DFT results

compound & symmetry & functional & remark & energy relative to the composition-weighted average of TlSeO$_{3}$F and TlTeO$_{3}$F in their P21/m forms [meV atom⁻¹] \\
\hline
Tl$_{2}$TeSeO$_{6}$F$_{2}$ & No. 6 & LDA & doubtful: it includes the strain energy of another functional's geometry & -0.534 \\